First-principles data

Within LDA, the (010) surface of CaMg2S3 in Immm (8.1 Å film) (remark: doubtful: it includes the strain energy of another functional's geometry) is found to have a surface energy of 0.55 J/m2.
The neutral Ca vacancy (13-fold site) in Ca₉Bi₃N₂ in P3̄m1 (28-atom cell) was studied in BLYP, where its density of states within about 0.4 eV of the Fermi level equals 0.167 states/eV per atom.
Within r2SCAN+SOC, Sr₂Pd₃ZnAlGa₃ in Cm (remark: doubtful: it includes the strain energy of another functional's geometry) is found to have an energy of mixing from Sr2Pd3ZnGa4 and Sr2Pd3ZnAl4 in the P-4m2 structure of -0.393 meV/atom.
Within r2SCAN+SOC, CaPdGa₂Ge(100) surface in I4mm (6.2 Å film) is found to have a density of states within about 0.2 eV of the Fermi level of 0.467 states/eV per atom.